DFT results

non-crystalline SrTiO3, reaction Sr-O + H2O → Sr-OH + H-O of one molecule with one Sr-O bond, at one 2.63 Å bond picked for a low transition state, with the attacked Sr bonded to 7 O, and the leaving O to 1 Ti and 3 Sr at angles of 90°, 118° and 145° to the bond, with the molecule beside it, before it reacts / r²SCAN+rVV10 (remark: a learned potential made the glass; other bonds change too) / atoms-in-molecules (AIM) charge on the Sr undergoing attack 1.62 e / atoms-in-molecules (AIM) net charge of the leaving oxygen -1.29 e / atoms-in-molecules (AIM) net charge of the molecule's oxygen -1.36 e / Bader charge on the transferred H atom 0.62 e